First-principles data

We ran r²SCAN on substitutional F at the O site in amorphous InGaZnO4 quenched at 270 K/ps (at an O site originally bonded to Ga at 1.82 Å, In at 2.13 Å, In at 2.18 Å) (remark: a learned potential made the glass; not checked against measurements; one site in one model) and found that its reaction energy for filling the oxygen vacancy with ½F2 (charge state 0 → +1, Fermi level at the CBM, negative if favorable) is -4.79 eV and its reaction energy for filling the oxygen vacancy with ½F2 (charge state +2 → +1, Fermi level at the CBM, negative if favorable) is -4.61 eV.